When BaMgLa2O5 (space group Immm) is calculated with GGA-PBEsol (remark: without LO-TO splitting), the highest Γ-point phonon frequency is 721 cm-1.

We ran MACE-MPA-0 (machine-learned potential) on AlZnNSe (space group R3m) (remark: without LO-TO splitting) and found that its highest Γ-point phonon frequency is 549 cm-1.

When ZrPbAl2O6 (space group R3) is calculated with SevenNet-l3i5+D3(BJ) (machine-learned potential) (remark: without LO-TO splitting), the highest Γ-point phonon frequency is 714 cm-1.

We ran PET-OMat-S+D3(BJ) (machine-learned potential) on Rb2TeCl4Br2 (space group I4/mmm) (remark: without LO-TO splitting) and found that its highest Γ-point phonon frequency is 271 cm-1.